Computed values

Q: What does SevenNet-0 (machine-learned potential) give for GeHf5N8 in Pm (remark: without LO-TO splitting)?
A: The highest Γ-point phonon frequency is 769 cm^-1.

Task: estimate the EAM (force field) result for Fe4Co3Pd in Cmmm.
Answer: Hill-averaged shear modulus GH 65.81 GPa, aggregate Young's modulus Y (VRH) 176.6 GPa, Hill-averaged Poisson ratio 0.341, longitudinal sound velocity vl (polycrystalline) 5.529 km/s, transverse elastic wave velocity in the polycrystal 2.713 km/s and Debye temperature from elastic constants 398.9 K

Task: estimate the r2SCAN result for ZrW2Si2 in I4/mmm, no. 139.
Answer: density of electronic states g(E) within roughly 0.2 eV on either side of the Fermi level 0.727 states/eV per atom

Task: estimate the PET-OMAD-S (machine-learned potential) result for chalcopyrite-type NaPN2 (biaxially strained by -1.6% in the (001) plane).
Answer: strain energy per atom 3.730 meV atom⁻¹ and mean in-plane stress σ∥ (positive = tensile) -3.358 GPa